* O-site N near the a-HfO2/a-InGaZn4O7 interface, distance to interface 2 = 2.8 Å, in a-HfO2, nearest neighbors 3 × Hf, 1 × Zn: HSE06 (remark: one site in one model; includes a wider rearrangement of the stack; not converged with the cell's size; this method missed its lab check) thermodynamic charge-state transition energy (+5/+2) measured from the valence band top of amorphous InGaZn4O7 1.87 eV, (+5/+2) charge transition level below the CBM of amorphous InGaZn4O7 0.60 eV, thermodynamic charge-state transition energy (+5/+2) measured from the valence band top of amorphous HfO2 1.81 eV, (+5/+2) charge transition level below the CBM of amorphous HfO2 3.75 eV, thermodynamic charge-state transition energy (+2/+1) measured from the valence band top of amorphous InGaZn4O7 1.95 eV, (+2/+1) charge transition level below the CBM of amorphous InGaZn4O7 0.52 eV